First-principles data

Formula & Symmetry & System & Theory & Remark & top zone-centre optical mode [1/cm] \\
\hline
Sc$_2$CuIn & P4/mmm, No. 123 & pressurized to 1 GPa & DFT (LDA) & doubtful; without LO-TO splitting & 244 \\